Simulation summary

[r2SCAN+rVV10] Pca2_1 Hf0.5Zr0.5O2 (010) slab in vacuum (4 cation layers), polar axis: c, ordering: alternate Hf and Zr planes, adsorbates: none (remark: not checked against measurements): effective coordination number (ECoN) of cation layer 1, counted from the surface (average of the two surfaces) = 5.4, effective coordination number (ECoN) of cation layer 2, counted from the surface (average of the two surfaces) = 6.8
[r2SCAN+rVV10] a free-standing (111) film of 5 cation layers cut from cubic P-43m ZrO2, with 2 × (O replaced by 2 F) on each face per 45 Å² cell (remark: not checked against measurements; the film left that phase as it relaxed, and what it became depends on the search): effective coordination number (ECoN) of cation layer 1, counted from the surface (average of the two surfaces) = 5.4, effective coordination number (ECoN) of cation layer 2, counted from the surface (average of the two surfaces) = 6.2, effective coordination number (ECoN) of cation layer 3, counted from the surface (average of the two surfaces) = 6.3
[r2SCAN+rVV10] a free-standing (111) film of 8 cation layers cut from cubic P-43m HfO2, bare, held to its symmetry (remark: not checked against measurements; keeps its phase only while its symmetry is held): effective CN in cation plane 1, counted from the surface of higher vacuum energy = 6.5, effective CN in cation plane 2, counted from the surface of higher vacuum energy = 7.4, effective CN in cation plane 3, counted from the surface of higher vacuum energy = 7.3, effective CN in cation plane 4, counted from the surface of higher vacuum energy = 7.3, effective CN in cation plane 5, counted from the surface of higher vacuum energy = 7.3, effective CN in cation plane 6, counted from the surface of higher vacuum energy = 7.3
[r2SCAN+rVV10] (110)-cut slab of B1-MgO (Fm-3m) with 10 cationic layers and vacuum on both sides, double-sided adsorption, 2 NH3 per side per (2×2) cell of 50 Å² (remark: not checked against measurements): effective coordination number (ECoN) of cation layer 1, counted from the surface (average of the two surfaces) = 4.7, effective coordination number (ECoN) of cation layer 2, counted from the surface (average of the two surfaces) = 5.9, effective coordination number (ECoN) of cation layer 3, counted from the surface (average of the two surfaces) = 6.0, effective coordination number (ECoN) of cation layer 4, counted from the surface (average of the two surfaces) = 6.0, effective coordination number (ECoN) of cation layer 5, counted from the surface (average of the two surfaces) = 6.0
[r2SCAN+rVV10] free-standing SnO2 in the rutile structure (P42/mnm, (101) slab, thickness = 6 cation layers), NH substituted for O on both faces, 1 per face per 27 Å² cell (remark: not checked against measurements): effective coordination number (ECoN) of cation layer 1, counted from the surface (average of the two surfaces) = 4.9, effective coordination number (ECoN) of cation layer 2, counted from the surface (average of the two surfaces) = 6.0, effective coordination number (ECoN) of cation layer 3, counted from the surface (average of the two surfaces) = 6.0
[r2SCAN+rVV10] free-standing wurtzite (P6_3mc) ZnO(10-10) slab with 6 cation layers, double-sided adsorption, 2 HF per side per (2×1) cell of 34 Å² (remark: not checked against measurements): effective coordination number (ECoN) of cation layer 1, counted from the surface (average of the two surfaces) = 3.9, effective coordination number (ECoN) of cation layer 2, counted from the surface (average of the two surfaces) = 4.0, effective coordination number (ECoN) of cation layer 3, counted from the surface (average of the two surfaces) = 4.0
[r2SCAN+rVV10] a free-standing (100) film of 9 cation layers cut from anatase (I41/amd) TiO2, bare (remark: not checked against measurements): effective coordination number (ECoN) of cation layer 1, counted from the surface (average of the two surfaces) = 4.5, effective coordination number (ECoN) of cation layer 2, counted from the surface (average of the two surfaces) = 5.7, effective coordination number (ECoN) of cation layer 3, counted from the surface (average of the two surfaces) = 5.9, effective coordination number (ECoN) of cation layer 4, counted from the surface (average of the two surfaces) = 6.0, effective coordination number (ECoN) of cation layer 5, counted from the surface (average of the two surfaces) = 5.9
[r2SCAN+rVV10] a free-standing (10-10) film of 6 cation layers cut from wurtzite (P63mc) GaN, 2×1 cell, with 1 NH3 taken up on each face per 33 Å² cell (remark: not checked against measurements): effective coordination number (ECoN) of cation layer 1, counted from the surface (average of the two surfaces) = 3.7, effective coordination number (ECoN) of cation layer 2, counted from the surface (average of the two surfaces) = 4.0, effective coordination number (ECoN) of cation layer 3, counted from the surface (average of the two surfaces) = 4.0